DFT results

With B3LYP-D4/C-PCM with 12 explicit outer waters, we obtain for [NbOF3(OH)(H2O)]- (solvent: water) (octahedral, singlet) a mean bond length from Nb to F of 1.970 Å, a mean bond length from Nb to oxo of 1.753 Å, a mean bond length from Nb to hydroxide of 1.965 Å, a mean bond length from Nb to water of 2.380 Å, a number of hydrogen bonds donated to the outer waters of 3 and a number of hydrogen bonds accepted from the outer waters of 7.

With r2SCAN meta-GGA, we obtain for silver (Ag) (space group Fm-3m) (in shear on (110) along [1-10], other stresses relaxed) (remark: this method missed its lab check; so low a stress is rough, and there may be a later peak) an ideal shear strength (first peak of the true stress) of 1.37 GPa and a ratio of the ideal strength to the shear modulus of 0.096.

With r²SCAN+rVV10, we obtain for polar o-HfO2 co-doped on the cation sublattice with Gd (3.12%) and Nb (3.12%) (stress-free, one quasi-random Hf30GdNbO64 cell, single domain, axis 1 the long one and 3 along the polarization as counted from fluorite) (remark: not checked against measurements) an elastic constant C11 of 396 GPa, an elastic constant C22 of 411 GPa, an elastic constant C33 of 396 GPa, an elastic constant C23 of 133 GPa, an elastic constant C13 of 116 GPa and an elastic constant C12 of 154 GPa.

Calculations on Ga-substituted polar orthorhombic Hf0.5Zr0.5O2 with Ga on 6.25% of cation sites and 1.56% of the O sites vacant to compensate it ((001) film at +2% biaxial strain, one quasi-random Hf15Zr15Ga2O63 cell, uniform polarization reversal through the tetragonal structure) with HSE06 on r²SCAN+rVV10 geometries (remark: not checked against measurements; the tetragonal structure is distorted) yield a switching barrier of 25.5 meV per formula unit.

With ωB97X-V, we obtain for an intermediate in the gas-phase ligand-exchange reaction MoOCl4 + AlH(CH3)2 → MoH(O)Cl3 + Al(CH3)2Cl (singlet, with both the old and the new bonds) a Mo-Al distance (additional bond between the two reactants) of 3.30 Å, a Mo-Al Mayer bond order (additional bond between the two reactants) of 0.14 and a total Hirshfeld charge on the first reactant's atoms of -0.13 e.

With r²SCAN-D4//ωB97X-D3(BJ), we obtain for the gas-phase dissociative ionization e⁻ + MoOCl(NMe2) → MoO(NMe2)⁺ + Cl + 2 e⁻ (remark: not checked against measurements; a ground state's spin is unsure) a thermochemical threshold energy at 0 K of 11.73 eV.

Calculations on interstitial O in a heterostructure of monoclinic HfO2(010) between TiN(001) electrodes carrying 3.7 extra O per square nanometre (2.0 Å from the electrode's outer plane at interface 2, 9.4×10¹³ per cm²) with HSE06 hybrid DFT (remark: one site in one model; not checked against measurements) yield a formation energy at the electrode's Fermi level (against O2 molecules) of -2.24 eV.

Calculations on the gas-phase dissociation GaMe2(OPh)⁺ → GaMe2 + OPh⁺ with ωB97M-V//ωB97X-D3(BJ) (remark: not checked against measurements) yield a dissociation energy at 0 K of 4.54 eV.